Calculated properties

r²SCAN+rVV10//rev-vdW-DF2 run on CH2CH2OH on Mo(110) with 1.8 preadsorbed CH2CHCHCH2 per nm², 1.12 nm² surface supercell (remark: the same calculation in rev-vdW-DF2 missed its lab check on clean surfaces; the layer has a lower arrangement that the search missed) finished: formation energy relative to CH4(g), H2O(g) and H2(g) = 1.12 eV, change in E_ads with respect to the pristine surface (positive = less strongly bound) = 0.21 eV
optB86b-vdW on r²SCAN geometries run on cubic ZrC (Fm-3m, #225), Na replacing Zr (remark: not checked against measurements) finished: defect formation energy of dissolved Na, chemical potentials fixed by bulk Na and bulk Zr = 7.07 eV
r²SCAN+rVV10 run on GeS2 in the amorphous state, one CH4 molecule, at the top of the barrier in one periodic cell's bottleneck, closest contact 2.63 Å between H of the gas and S of the glass, opening centred 2.3 Å from the nearest atom of the undisturbed structure (remark: a learned potential made the glass; the top is approximate, as no saddle converged) finished: atoms-in-molecules (AIM) net molecular charge = -0.01 e, internuclear distance of the longest bond in the molecule = 1.091 Å, maximum host-atom displacement = 1.00 Å, ΔE_strain of the amorphous host = 0.43 eV
r²SCAN+rVV10 run on α-cristobalite SiO2(101) with 4.9 single silanols per nm², band of the Si-O stretch of OH bonded to Si (mixed with the motion of the slab's own bonds; 2 modes per cell) at the reacting site before the step O-HfCl3* + iPrOH → O-HfCl2(OiPr)* + HCl (earlier: HfCl4 binds at O-H and loses Cl as HCl), 1.6 nm² cell finished: d_avg of the bonds involved in the stretching mode = 1.615 Å, k_∥ (Cartesian, interatomic, along the bond) = 28.7 eV/Å², weight of the assigned motion in the band = 70 %
PBEsol ΔSCF on r²SCAN+rVV10 geometries run on AlN(10-10), with one OH on each top Al and one H on each top N, B atom (bonded to 3 Cl, and to O of the surface) of intact adsorbed BCl3, coverage 1.08 per nm² (remark: not checked against measurements; the surface is metastable, as it has a lower form; a bond of the surface opens) finished: ΔBE(B 1s) vs. gas-phase BCl3 (reference B bonded to 3 Cl) = -2.94 eV
RPBE on r²SCAN geometries run on initially bare Cu(110), then modified (added Cl: 8.4 per nm²), recoil ejection of Cl from the surface, kick along the outward normal to the Cl atom, which has 3 Cl-Cu bonds to the surface and lies 0.41 Å below the highest atom, 0.72 nm² cell at 0 K (remark: the same calculation in r2SCAN missed its lab check on differences between elements' cohesive energies) finished: energy to remove a neutral Cl atom to infinity without relaxation = 2.49 eV
HSE06-D3(BJ)//r²SCAN+rVV10 run on NiF2(110), reaction Ni* + 2 F* + 2 SiH4(g) → Ni vacancy + NiH2(g) + 2 SiH3F(g) at a top Ni atom (originally bonded to 5 F), surface unit cell of 1.20 nm² (remark: r2SCAN+rVV10 missed its lab check on which materials etch; another spin state is close in energy) finished: overall reaction energy per removed atom = 4.82 eV
ωB97M-V//ωB97X-D3(BJ) run on prereaction complex for the ligand exchange Ta(CH3)2F3(g) + Al(CH3)3(g) → Ta(CH3)3F2(g) + Al(CH3)2F(g), multiplicity = 1 (remark: not checked against measurements) finished: enthalpy relative to the separated reactants at 298 K = -51.9 kJ mol⁻¹
r2SCAN meta-GGA run on Nb-doped Ir Σ5 (210)[001] symmetric tilt grain boundary (fcc), one impurity atom per 0.83 nm² (remark: not checked against measurements; the fracture surfaces are metastable) finished: surface binding energy of the solute relative to a substitutional site in bulk Ir, negative for binding, at the most stable site on either fracture surface = -0.30 eV
r²SCAN+rVV10 run on zero-bias junction of w-Al0.67Sc0.33N(0001) with Ti-terminated TiN(111) on both sides, 8 cation planes thick, ordered alloy with zigzag chains of the rarer cation, rock-salt TiN strained to fit the film, single domain, with 1/3 O added for each outermost cation at its top interface, polarized away from the top interface, planes counted from the interface that the polarization points away from (remark: not checked against measurements; the electrode is strained by up to 5.6%; an interface reacted) finished: Fermi-level density of states of cation layer 1 = 0.19 per eV per cation, Fermi-level density of states of cation layer 2 = 0.089 per eV per cation, Fermi-level density of states of cation layer 3 = 0.0078 per eV per cation, Fermi-level density of states of cation layer 4 = 0.00045 per eV per cation, Fermi-level density of states of cation layer 5 = 0.00026 per eV per cation, Fermi-level density of states of cation layer 6 = 0.0012 per eV per cation
RPBE on r²SCAN geometries run on Ge substituted at the Zr position in non-crystalline Ni50Zr50, mean across local environments, one per site (remark: the same calculation in r2SCAN missed its lab check; a learned potential made the glass; some hops differ from the host atom's; only 1 site gave a value; sites were chosen for an easy hop of the host's atom) finished: relative activation energy for vacancy hopping vs Zr (barrier difference less binding) = -0.01 eV
r²SCAN+rVV10 run on a free-standing (011) film of 8 cation layers cut from polar orthorhombic (Pca21) ZrO2, polar axis c, bare (remark: not checked against measurements; it may have no barrier to the lower form; only metastable) finished: bulk-normalized polar displacement at the slab center (component along the bulk polarization) = 48 %, magnitude of the in-plane cation off-centering relative to the anions at the slab center = 0.147 Å, polar shift of the cation sublattice against the anion sublattice at the slab center, toward the positive face = 0.052 Å
ωB97M-V//r²SCAN+rVV10 run on SnF4(001), reaction Sn* + 4 F* + 3 NH3(g) → Sn vacancy + SnF(NH2)3(g) + 3 HF(g) at a top Sn atom (originally bonded to 6 F), surface unit cell of 1.65 nm² (remark: r2SCAN+rVV10 missed its lab check on which materials etch) finished: overall reaction energy per removed atom = 5.57 eV
r²SCAN on r²SCAN+rVV10 geometries run on bare monoclinic-phase HfO2 (-111) substrate, W atom (bonded to 6 C) of intact adsorbed W(CO)6, θ = 0.76 nm⁻² finished: ground-state q_Bader(W) = 1.59 e, Bader charge of W with the core hole (hole charge included) = 1.31 e, adsorbate Bader electron gain in the core-hole state (overstates charge transfer) = 0.16
PBEsol ΔSCF on r²SCAN+rVV10 geometries run on clean Si-Co-Si trilayer-terminated CoSi2(111), surface Si atom (bonded to 3 Co and 2 Si, and to F of the adsorbate; 0.3 Å below the adsorbate-free surface's top heavy atom; one of 2 alike) beside intact adsorbed MoF6, θ = 0.91 nm⁻² (remark: its lab check passed, but had no case like this; partly dissociated, with a bond stretched by over 18%; at best metastable, as a reacted form is lower) finished: BE(Si 2p3/2) relative to the Fermi edge with single-line experimental calibration = 100.27 eV, Si 2p3/2 core-level shift with respect to the substrate line = 0.69 eV
r2SCAN meta-GGA run on HfZrO4 (Pc, #7), defect pair of Mg replacing Hf and N replacing O, polar orthorhombic phase, Hf and Zr in alternate (001) planes, charge +3, at a 3-fold site of O, C1 symmetry, local vibrational mode: the 2nd highest of 3, an asymmetric O-N-O stretch (remark: its lab check passed, but had no case like this) finished: harmonic vibrational frequency = 1252 cm^-1, ν̃_harm (¹⁴N → ¹⁵N at the defect's N) = 1226 cm^-1
PBE0-D3(BJ)//ωB97X-D3(BJ) run on homogeneous gas reaction IrH(CO)4 + O → Ir(CO)4 + OH (abstraction by O) (remark: the same calculation in ωB97M-V missed its lab check on transition metals' reaction enthalpies; strong spin-orbit coupling is left out) finished: enthalpy of reaction at 298 K = -131.5 kJ mol⁻¹
TASK run on a-La2O3/a-HfO2 interface with a nearby oxygen vacancy, site in the amorphous HfO2 film, 4.1 Å off interface 2, CN = 3 (Hf) (remark: one site in one model; the same calculation in HSE06 missed its lab check) finished: thermodynamic charge-state transition energy (+1/0) measured from the valence band top of amorphous La2O3 = 2.91 eV, thermodynamic charge-state transition energy (0/-2) measured from the valence band top of amorphous La2O3 = 3.82 eV
binary-encounter-Bethe (BEB) theory on Hartree-Fock orbitals with an ωB97M-V threshold run on gaseous Ga(OSiH3), name: (siloxo)gallium (remark: this method missed its lab check) finished: maximum total electron-impact ionization cross section = 8.29 Å²
ωB97M-V//ωB97X-D3(BJ) run on the gas-phase ligand exchange GaH2F + SiH4 → GaH3 + SiH3F (remark: not checked against measurements) finished: enthalpy of reaction at 298 K = -23.3 kJ mol⁻¹, reaction free energy ΔG at 100 °C and 1 bar = -22.9 kJ mol⁻¹, reaction free energy ΔG at 200 °C and 1 bar = -22.8 kJ mol⁻¹, reaction free energy ΔG at 300 °C and 1 bar = -22.6 kJ mol⁻¹, reaction free energy ΔG at 400 °C and 1 bar = -22.4 kJ mol⁻¹
harmonic transition-state theory on RPBE//rev-vdW-DF2 run on the reaction SiH2I2* → SiHI2* + H* on Si-terminated NiSi2(111) precovered with 1.7 PF3 per nm², 1.15 nm² cell (remark: any barrier to entering the layer is left out) finished: log10 of the reactive uptake coefficient at 300 °C, excluding site blocking by the layer = -12.4
ωB97M-V//ωB97X-D3(BJ) run on gas-phase protolysis Ru(C2H5)Cp(CO)2 + PH3 → Ru(PH2)Cp(CO)2 + C2H6 (remark: this method missed its lab check on transition metals' reaction enthalpies) finished: enthalpy of reaction at 298 K = -91.7 kJ mol⁻¹, reaction free energy ΔG at 100 °C and 1 bar = -94.2 kJ mol⁻¹, reaction free energy ΔG at 200 °C and 1 bar = -94.9 kJ mol⁻¹, reaction free energy ΔG at 300 °C and 1 bar = -95.5 kJ mol⁻¹, reaction free energy ΔG at 400 °C and 1 bar = -96.0 kJ mol⁻¹
r2SCAN meta-GGA run on cubic BAs (F-43m, #216), compression ∥ [110], all other σ_ij = 0 (remark: on a k-mesh that may miss the band edges) finished: computed band-gap energy at 10% strain in compression = 0.00 eV, computed band-gap energy at 12% strain in compression = 0.00 eV, computed band-gap energy at 14% strain in compression = 0.00 eV, computed band-gap energy at 16% strain in compression = 0.00 eV, computed band-gap energy at 18% strain in compression = 0.00 eV, computed band-gap energy at 18.5% strain in compression = 0.00 eV
r²SCAN ΔSCF on HSE06 geometries run on HfO2/SiO2 gate stack on Si0.75Ge0.25(001) biaxially strained to Si, O atom (bonded to 2 Si at 1.61 to 1.64 Å with an angle of 128°; 3.8 Å from the defect's centre; 0.9 Å into the amorphous SiO2 from the Si0.75Ge0.25/SiO2 interface at the channel's upper face) at P on Si's site with added H (charge 0; 1.9 Å into the Si0.75Ge0.25 from the Si0.75Ge0.25/SiO2 interface at the channel's upper face) in a stack (remark: atoms' shifts narrowly missed their lab check; one small model of the interface; the alloy is an ordered stand-in) finished: ΔE_B(O 1s) relative to the average inside the defect-free amorphous SiO2 on the upper channel surface = -0.80 eV